We ran PBE on Mn6PbGeC2 (P4/mmm) and found that its largest spin moment on one atom is 2.085 μB.
We ran MACE-MPA-0 (machine-learned potential) on PdPt3Ge2Si2 (Pm) (-1.2% biaxial strain in the (001) plane) and found that its energy relative to the unstrained cell is 2.902 meV/atom and its mean in-plane stress, positive in tension is -2.474 GPa.